Computed values

## BeCd2Te2Se (Cm, #8)
GGA-PBEsol results
remark: doubtful
mean electronic relative permittivity: 8.321
long-wavelength refractive index (mean over directions): 2.885

## Nb5Mn4Co (P4/mmm, #123)
PET-OMat-S (machine-learned potential) results
remark: without LO-TO splitting
highest zone-center phonon: 278 cm⁻¹

## TiZr2C2 (Immm, #71), lattice fixed to that of HfZr2C2
r²SCAN results
density of states within about 0.2 eV of the Fermi level: 0.529 states/eV per atom
shear modulus (Hill average): 91.48 GPa
Young's modulus (Hill average): 221.3 GPa
Poisson's ratio (Hill average): 0.210
longitudinal speed of sound in a polycrystal: 6.747 km/s
transverse speed of sound in a polycrystal: 4.089 km/s

## W2VSnSe8 (P3m1, #156), lattice fixed to that of W2VSnS8
rev-vdW-DF2 results
mean distance to the nearest neighbour: 2.546 Å
mean distance from the Se site to its 3 nearest neighbours: 2.547 Å

## Li3BiO4 (I-43m, #217)
HSE results
theoretical smallest direct gap: 2.923 eV
median energy of the optical transitions: 9.309 eV

## Sn4Hg2S3Te3 (Pm, #6), at 3 GPa
HSE results
theoretical smallest direct gap: 0.957 eV

## Mg2MoO5 (Cmcm)
TASK results
electron effective mass: 1.41 electron masses

## CoNiAg2 (P-6m2, #187)
SevenNet-l3i5 (machine-learned potential) results
elastic constant C44: 33.53 GPa
Poisson's ratio (Hill average): 0.364
longitudinal speed of sound in a polycrystal: 4.524 km/s
transverse speed of sound in a polycrystal: 2.089 km/s
elastic Debye temperature: 286.2 K

## RePd6Au2 (C2/m, #12), +0.5% (010) biaxial strain
PET-OMat-S (machine-learned potential) results
energy relative to the unstrained cell: 0.408 meV/atom
mean in-plane stress, positive in tension: 0.838 GPa

## Ge5Si2 (R3m), at 1.5 GPa
GGA-PBEsol results
hole mass (harmonic mean over directions): 0.089 m_e

## Zn2SeTe (R3m, #160)
Stillinger-Weber (force field) results
elastic constant C44: 23.95 GPa
Poisson's ratio (Hill average): 0.320
longitudinal speed of sound in a polycrystal: 4.558 km/s
transverse speed of sound in a polycrystal: 2.343 km/s
elastic Debye temperature: 265.1 K

## 211 MAX phase Nb2AlC
GGA-PBEsol results
density: 6.527 g/cm³
mean distance to the nearest neighbour: 2.340 Å
lattice constant a: 3.089 Å
lattice constant c: 13.84 Å
mean distance from the Nb site to its 3 nearest neighbours: 2.168 Å
observed: density = 6.44 g/cm³ (ceramic), a = 3.1, c = 13.8 Å (MAX phase)

## Au3BiTe4 (C2/m, #12)
HLE17 results
density of states within about 0.2 eV of the Fermi level: 0.307 states/eV per atom

## Mn2InTaO6 (R3, #146)
HSE results
remark: doubtful: differences from other cells or methods may come from unequal k-meshes, smearings or other settings
largest spin moment on one atom: 4.394 μB

## CdInSbSe (R3m, #160)
GGA-PBEsol results
bulk modulus: 46 GPa

## Sr2Nb2O7 (Cmc21), -2.4% uniaxial strain along [001], other dimensions held
GGA-PBEsol results
electron effective mass: 0.85 electron masses

## Ba3SrTaNbO9 (P3m1, #156), +3% (0001) biaxial strain
GW (G₀W₀@HSE06) results
theoretical smallest direct gap: 5.107 eV

## AgSn2Se3 (Immm, #71)
TPSS results
remark: doubtful: it includes the strain energy of another functional's geometry
formation energy: -0.36 eV per atom

## Sc4BiSe3 (Pmmm, #47)
PET-OMat-S (machine-learned potential) results
volume: 22.4 Å³ per atom

## Li2BaCrO4 (I-42m, #121), ++−− spin pattern
PBEsol+U results
largest spin moment on one atom: 1.537 μB
energy relative to the parallel start: -0.453 meV per Cr atom

## Mn2Pd3Ni3 (Pmmm, #47)
HISS results
remark: doubtful: it relaxed to a cell whose proportions differ from the given one's by over 8%
theoretical band gap: 0.00 eV

## Rb2Ag2HfSe4 (C222, #21)
AK13 results
median energy of the optical transitions: 6.491 eV

## Ba2NiAg3Si2 (P3m1, #156)
r2SCAN+SOC results
density of states within about 0.2 eV of the Fermi level: 0.421 states/eV per atom

## Cd3Be2SSe4 (R3m)
r²SCAN results
electron effective mass: 0.17 electron masses

## MgLa3N (Pmmm, #47), -2% (010) biaxial strain
HSE results
density of states within about 0.2 eV of the Fermi level: 0.831 states/eV per atom
energy relative to the unstrained cell: 5.121 meV/atom
mean in-plane stress, positive in tension: -1.407 GPa

## CaTlO3 (Pm-3m)
optB88-vdW results
volume: 15.5 Å³ per atom

## Pd5Ag2S (I4mm, #107)
r²SCAN results
volume: 16.0 Å³ per atom

## MnCdS2 (P-4m2, #115)
rev-vdW-DF2 results
remark: not the ground state
volume: 20.7 Å³ per atom

## C2H4P4 (Cc, #9), at 1.5 GPa
MGGAC results
theoretical band gap: 1.98 eV

## W3CrO12 (Cm, #8), at 15 GPa
r²SCAN results
longest distance from O to its first shell of neighbours: 2.028 Å
change in volume: -7.666 %

## C2H8ClNOPb (P-1, #2)
GW (G₀W₀@PBEsol) results
theoretical smallest direct gap: 4.329 eV

## Bi2SSe2 (C2/m), at 0.5 GPa
GW (G₀W₀@HSE06) results
theoretical smallest direct gap: 1.589 eV